First-principles data

| formula | space group | theory | remark | result |
|---|---|---|---|---|
| FeMnSi | P-62m, #189 | r2SCAN | - | frequency of the highest phonon mode 434 cm-1; average phonon frequency 250 cm-1; Debye temperature from the first moment of the phonon density of states 479 K; width of the largest phonon bandgap 41 cm-1; ZPE 46.4 meV atom⁻¹; c$_V$(298 K) 0.472 J/g·K |
| Ta$_5$Ba$_3$O$_{15}$ | P4/mbm, #127 | r2SCAN | has imaginary modes; may be too low, without LO-TO splitting | frequency of the highest phonon mode 900 cm-1 |
| Ga$_4$MnZnS$_8$ | P-4, #81 | r2SCAN | - | frequency of the highest phonon mode 388 cm-1; maximum ω$_{LO}$(Γ) 385 cm-1; average phonon frequency 226 cm-1; Debye temperature from the first moment of the phonon density of states 433 K; width of the largest phonon bandgap 36 cm-1; ZPE 42.0 meV atom⁻¹ |
| V-phase Ni$_4$Nb$_4$Si$_7$ | - | r2SCAN | - | frequency of the highest phonon mode 466 cm-1; average phonon frequency 256 cm-1; Debye temperature from the first moment of the phonon density of states 491 K; width of the largest phonon bandgap 0 cm-1; ZPE 47.6 meV atom⁻¹; c$_V$(298 K) 0.406 J/g·K |